GGA-PBEsol run on Zr5Al2C3 [R-3m] finished: elastic tensor component C33 = 249.7 GPa, elastic tensor component C44 = 100.8 GPa
rVV10 run on CsCl-type NbRu finished: N(E) within ~0.2 eV of EF = 1.664 states/eV per atom, mean carrier speed at the Fermi energy = 3.055 10⁵ m/s